First-principles data

amorphous InGaZnO_x (In/Ga/Zn molar ratio 1/1/2), In atom (neighbours O at 2.04, 2.09, 2.12, 2.14 and 2.31 Å; nearest metal Zn at 2.92 Å; 4.61 Å from the defect) at an O vacancy (charge +1; the missing O was bonded to 2 Ga and 1 Zn; nearest metals Ga at 1.7 Å, Ga at 2.2 Å, Ga at 3.1 Å, Zn at 3.3 Å and Zn at 3.4 Å) by HSE06 on r²SCAN geometries (remark: a learned potential made the glass; this form is never the stable one in HSE06) => Ns↑ − Ns↓ in the atom's PAW sphere 0.006 electrons, p contribution to the atom's net spin in its projector augmented-wave (PAW) sphere 0.002 electrons, l = 2 spin population in the atom's PAW augmentation sphere 0.001 electrons
amorphous InGaZnO4 (cooled at 3 K/ps), Ga atom (neighbours O at 1.79, 1.85, 1.89 and 1.92 Å; nearest metal Zn at 2.82 Å; 4.07 Å from the defect) at an O vacancy holding one H (charge 0; as H on metal; the missing O was bonded to 1 In, 1 Ga and 1 Zn; nearest metals Zn at 1.7 Å, In at 2.0 Å, Ga at 2.4 Å, Ga at 3.4 Å and Ga at 3.6 Å) by HSE06 on r²SCAN geometries (remark: a learned potential made the glass; this form is never the stable one in HSE06) => Ns↑ − Ns↓ in the atom's PAW sphere 0.002 electrons, p contribution to the atom's net spin in its projector augmented-wave (PAW) sphere 0.002 electrons, l = 2 spin population in the atom's PAW augmentation sphere 0.001 electrons
amorphous Ga2O3, Ga atom (neighbours O at 1.78, 1.88, 1.91 and 1.94 Å; nearest metal Ga at 2.79 Å; 1.91 Å from the defect) at an O vacancy (charge +1; the missing O was bonded to 3 Ga; nearest metals Ga at 1.8 Å, Ga at 1.8 Å, Ga at 1.9 Å, Ga at 3.4 Å and Ga at 3.5 Å) by HSE06 on r²SCAN geometries (remark: a learned potential made the glass; this form is never the stable one in HSE06) => Ns↑ − Ns↓ in the atom's PAW sphere 0.001 electrons, p contribution to the atom's net spin in its projector augmented-wave (PAW) sphere 0.006 electrons, l = 2 spin population in the atom's PAW augmentation sphere 0.008 electrons
amorphous InGaZnO_x (In/Ga/Zn molar ratio 1/3/2), Ga atom (neighbours O at 1.82, 1.86, 1.89 and 2.00 Å; nearest metal Ga at 2.84 Å; 1.82 Å from the defect) at an O vacancy (charge +1; the missing O was bonded to 2 Ga and 1 Zn; nearest metals Ga at 1.7 Å, Ga at 1.8 Å, Zn at 2.0 Å, Ga at 2.7 Å and Zn at 3.4 Å) by HSE06 on r²SCAN geometries (remark: a learned potential made the glass; this form is never the stable one in HSE06) => Ns↑ − Ns↓ in the atom's PAW sphere 0.004 electrons, p contribution to the atom's net spin in its projector augmented-wave (PAW) sphere 0.011 electrons, l = 2 spin population in the atom's PAW augmentation sphere 0.007 electrons